Q: What does perturbation theory for the dielectric response (r2SCAN) give for Na2CdSnS4 (space group I-4)?
A: The high-frequency relative permittivity used in polaron modelling is 4.25.